PBEsol gives FeHfSi (space group P4/nmm, No. 129) a lowest Γ-point phonon frequency excluding acoustic modes (imaginary reported as negative) of 94.30 cm⁻¹.